Ta5Nb2Te (Pmmm, #47); r²SCAN; net spin moment 0.00 Bohr magnetons per atom
V4Mn5Co (C2/m, #12); r²SCAN; net spin moment 0.49 Bohr magnetons per atom
La4GaN5 (Cmc2_1, #36); r2SCAN+rVV10; net spin moment 0.00 Bohr magnetons per atom
MgB7 (Cmmm, #65); r2SCAN+rVV10; net spin moment 0.00 Bohr magnetons per atom
AcTaO4 (P21/c); r²SCAN; net spin moment 0.00 Bohr magnetons per atom
Li2Mo3Te4 (R3, #146); r2SCAN+rVV10; net spin moment 0.00 Bohr magnetons per atom
Y3Co (Pnma, #62); r²SCAN; net spin moment 0.00 Bohr magnetons per atom
Ca2LaMoO5N (Cmc2_1, #36); r²SCAN; net spin moment 0.00 Bohr magnetons per atom
BeSi4O9 (P-1, #2); HSE; net spin moment 0.00 Bohr magnetons per atom
BaMgBeAl2N4 (P42/m); r²SCAN; net spin moment 0.00 Bohr magnetons per atom
Zn4Fe2Al3Ta3N12 (Pc, #7); r²SCAN; net spin moment 0.00 Bohr magnetons per atom
BaSrCu4Te4 (P2_1/m, #11); r²SCAN; net spin moment 0.00 Bohr magnetons per atom
NbNi6Si (Pm-3m); GGA-PBEsol; net spin moment 0.00 Bohr magnetons per atom
SnGeClF3 (P213); r2SCAN+rVV10; net spin moment 0.00 Bohr magnetons per atom
MgPd3Te4 (P-3m1, #164); GGA-PBEsol; net spin moment 0.00 Bohr magnetons per atom
Hf2MoC3 (C2/m, #12); r²SCAN; net spin moment 0.00 Bohr magnetons per atom
Ru3Rh (P2_1/m, #11); r²SCAN; net spin moment 0.00 Bohr magnetons per atom
Mn4NiTe2 (I4/mcm); r²SCAN; net spin moment 0.00 Bohr magnetons per atom
LiZnTaO4 (Imma, #74); r²SCAN; net spin moment 0.00 Bohr magnetons per atom
Na3InO3 (Pnma, #62); r²SCAN; net spin moment 0.00 Bohr magnetons per atom
Sc6CoTe2 (P-62m); r²SCAN; net spin moment 0.00 Bohr magnetons per atom
Mo2Ru5Zn3 (Cmcm); r²SCAN; net spin moment 0.00 Bohr magnetons per atom
Pb2Sc9N6S2 (P-3m1, #164); GGA-PBEsol; net spin moment 0.00 Bohr magnetons per atom
LiLa2AgO4 (P4/mmm); r2SCANh; net spin moment 0.00 Bohr magnetons per atom
YCoSi (P4/nmm, #129); r²SCAN; net spin moment 0.00 Bohr magnetons per atom
NaOCN (R3m, #160); r²SCAN; net spin moment 0.00 Bohr magnetons per atom
Mg6Zn4In3Te14 (P-3m1); r2SCAN+rVV10; net spin moment 0.00 Bohr magnetons per atom
Rb7Ce4GdS12 (P2/m, #10); r2SCAN+rVV10 (remark: the magnetic order is undecided); net spin moment 0.38 Bohr magnetons per atom
Ag2InGaTe2Se2 (C2); r2SCAN+rVV10; net spin moment 0.00 Bohr magnetons per atom
K2Ti2O5 (C2/m); r²SCAN; net spin moment 0.00 Bohr magnetons per atom
Ca2Zr3O8 (P-1); r²SCAN; net spin moment 0.00 Bohr magnetons per atom
Ba12In3O4 (Im-3, #204); r2SCAN+rVV10; net spin moment 0.00 Bohr magnetons per atom